Simulation summary

NiAuIn2 (space group No. 10) by r²SCAN → density of states within about 0.4 eV of the Fermi level 0.357 states/eV per atom